DFT results

## AgBi4Te2 (R3m)
r2SCAN+rVV10 results
net magnetic moment μ: 0.00 μ_B/atom

## La4Ir6O19 (I23)
PBEsol results
remark: the magnetic order is undecided
largest site-resolved magnetic moment: 0.18 μ_B
volume magnetization μ$_{0M}$: 0.02 T
absolute DOS spin polarization at E$_{F}$: 10 %
energetic preference for ferromagnetism over the lowest-lying alternative ordering: 0.0 meV per magnetic atom

## lanthanum beryllium oxide (La$_{2}$BeO$_{4}$) (P2$_{1}$/c)
r2SCAN results
formation energy: -3.47 eV per atom

## ordered Ga$_{0.2}$Al$_{0.8}$ (I4/mmm)
r2SCAN results
net magnetic moment μ: 0.00 μ_B/atom

## sodium tantalum oxide (NaTaO$_{2}$) (R3m)
r2SCAN results
calculated energy band gap: 1.84 eV

## yttrium copper sulfide (YCu$_{3}$S$_{3}$) (R$\bar{3}$)
TASK results
calculated E$_{g}$,dir^TASK − E$_{g}$,fund^TASK: 0.41 eV

## platinum selenide (PtSe$_{2}$) (Fd$\bar{3}$m)
HSE06 results
formation energy: -0.49 eV per atom

## rhodium hydride (Rh$_{2}$H$_{3}$) (R$\bar{3}$c), (01$\bar{1}$2)-oriented surface
r2SCAN results
E$_{surf}$: 0.89 J/m²

## magnesium nitride (Mg$_{10}$N) (C2/m), (15$\bar{1}$)-oriented surface
r2SCAN results
E$_{surf}$: 0.68 J/m²

## beryllium gallium tin oxide (BeGa$_{2}$SnO$_{6}$) (Pnma)
HSE06 results
calculated energy band gap: 4.38 eV

## Li5Cu3Ti3GeO12 (P-1)
r2SCANh, of the electrons alone, at long wavelengths results
refractive index n: 2.240
refractive index anisotropy (Δn): 0.279

## sodium lutetium oxide (Na$_{2}$LuO$_{2}$) (P$\bar{3}$m1)
r2SCAN+rVV10 results
formation energy: -2.45 eV per atom